First-principles data

Ca4Mg3 [R-3], (11-20) surface, film thickness 14.9 Å
functional: DFT (r2SCAN)
vacuum work function: 2.84 eV

CdCsCuSe2 [C2/m], neutral vacant Cu site (Va(Cu)), supercell size: 30 atoms, reference: pure elements
functional: hybrid DFT (HSE06)
remark: doubtful: it includes the strain energy of another functional's geometry
defect formation energy: 1.88 eV

Ga4InP4Sb [Imm2], (100) surface, film thickness 7.9 Å
functional: MS-B86bl
VBM depth below vacuum: 5.10 eV

FInS4Sb2, Mg on the Sb site (Mg(Sb)) (5-fold site) in a sheet, substitution level 1/8
functional: r²SCAN+D3(BJ)-ATM
cell spin magnetic moment: 1 Bohr magnetons
maximum local spin moment: 0.182 Bohr magnetons

Mg4PdZn2 [R-3m]
functional: DFT (PBEsol)
remark: without LO-TO splitting
highest optical phonon frequency at Γ: 271 cm^-1

Zn2In2O5 [R3m], (11-20) surface, 6.9 Å film
functional: N12
VBM depth below vacuum: 5.66 eV

LaOSe2Te [P4/nmm], (100) surface, film thickness 8.2 Å
functional: BEEF-vdW
vacuum work function: 4.73 eV

Sr3YZn4 [P4/mmm]
functional: DFT (PBEsol)
frequency of the lowest Γ-point optical mode (negative values denote imaginary frequencies): 47.13 cm^-1

Ru2ZnAl3 [P4/mmm], Ag substituting for Zn, 1 in 4
functional: DFT (r2SCAN)
unit-cell parameter a: 3.094 Å
unit-cell parameter c: 8.643 Å
average distance from the dopant site to its 10 nearest neighbors: 2.736 Å
relative change in mean atomic volume: 0.834 %

dinickel germanide (Ni2Ge) [P63/mmc]
functional: DFT (PBEsol)
average DOS within approximately ±0.4 eV of the Fermi level: 0.576 states/eV per atom

AsIPb2 [R3m], neutral H at an interstitial site (H(i)), supercell of 28 atoms
functional: DFT (PBEsol)
average DOS within approximately ±0.4 eV of the Fermi level: 0.175 states/eV per atom

MgN5Ti4 [Immm], neutral interstitial N (N(i)), supercell of 50 atoms
functional: DFT (r2SCAN)
greatest distance moved by any host atom: 0.644 Å

Zr2TaSe4STe [Cm]
functional: r²SCAN+D3(BJ)
mean nearest-neighbour (NN) distance of selenium for a coordination number of 3: 2.657 Å
mean nearest-neighbour (NN) distance of sulfur for a coordination number of 3: 2.513 Å

Al3GaGe4Se4 [Pm]
functional: r²SCAN+D3(BJ)
directional harmonic mean hole mass ⟨1/mh*⟩⁻¹: 0.195 m_e
G_VRH: 23.08 GPa
Young's modulus E in the Hill approximation: 57.39 GPa
ΔH_mix relative to GaGeSe (R-3m) and AlGeSe (R-3m): -2.067 meV atom⁻¹
Poisson's ratio from the Hill-averaged bulk and shear moduli: 0.243

As3Ca3Mg6PSb2 [P31m]
functional: r²SCANh
ΔH_mix relative to CaMg2PAs (P3m1) and CaMg2SbAs (P3m1): 3.893 meV atom⁻¹

AlGa4P3Sb2 [Cm]
functional: PET-OMat-S (machine-learned potential)
remark: without LO-TO splitting
highest optical phonon frequency at Γ: 406 cm^-1

La2Ni2O5 [P42/m], (110) surface, film thickness 9.3 Å
functional: PBEsol+U
VBM depth below vacuum: 3.02 eV

MgN4WZn2 [I-42m], (100) surface, film thickness 4.7 Å
functional: DFT (PBEsol)
electron affinity (EA): 5.20 eV

KO3I [P21/m], (010) surface, 9.6 Å film
functional: PET-MAD-S 1.6 (machine-learned potential)
surface energy σ: 0.24 J/m2

GeMn3 [P63/mmc], (10-11) surface, film thickness 9.0 Å
functional: DFT (PBEsol)
remark: doubtful
total magnetic moment per atom: 0.97 Bohr magnetons per atom

Mo2ReTe8V [Pmm2]
functional: MS-PBEl
average DOS within approximately ±0.4 eV of the Fermi level: 0.372 states/eV per atom
spin polarization near the Fermi level: -11.78 %
maximum local spin moment: 1.098 Bohr magnetons

NbNi [P4/mmm], (110) surface, film thickness 5.7 Å
functional: HISS+SOC
vacuum work function: 4.04 eV

S4Sc3 [P-1], Se on the S site (Se(S)) (4-fold site), substitution level 1/16
functional: r²SCAN+D3(BJ)-ATM
energy of substitution: 0.59 eV

BaO6Ru2Sr [P63/mmc]
functional: DFT (r2SCAN)
formation energy: -2.04 eV/atom

Al6Ga2N7P [P3m1], neutral vacant Al site (Va(Al)) (site 5 of 6), supercell of 48 atoms
functional: DFT (r2SCAN)
average DOS within approximately ±0.4 eV of the Fermi level: 0.070 states/eV per atom

BaGeO6Os [P312]
functional: MACE-MPA-0 (machine-learned potential)
G_VRH: 32.99 GPa
Young's modulus E in the Hill approximation: 87.61 GPa
C11: 170.5 GPa
C12: 80.52 GPa
C13: 49.70 GPa
C33: 101.9 GPa

YZrN2 [R-3m]
functional: r²SCAN+SOC
computed E_gap: 0.00 eV

CaAu7 [Fm-3m], neutral Ca-on-Au antisite (next to 10 Au and 2 Ca), 32-atom cell, Ca-rich
functional: DFT (PBEsol)
defect formation energy: -1.28 eV

Hf6TiN7 [I4/mmm], C substituting for N (site 3 of 4), 14.3% C
functional: DFT (PBEsol)
average DOS within approximately ±0.4 eV of the Fermi level: 0.313 states/eV per atom

PdSrTe [P63/mmc]
functional: HISS+SOC
computed largest energy gap near the Fermi level: 0.740 eV
computed highest occupied to lowest unoccupied eigenvalue gap: 0.740 eV

LaSb6Y5 [C2/m]
functional: DFT (r2SCAN)
average DOS within approximately ±0.4 eV of the Fermi level: 0.122 states/eV per atom

NbAu2 [Cmcm], (001) surface, 9.6 Å film
functional: hybrid DFT (HSE06)
remark: doubtful: the cells may differ in a second way, such as a distortion that only some of them made, so their differences needn't come from the stated change
vacuum work function: 4.90 eV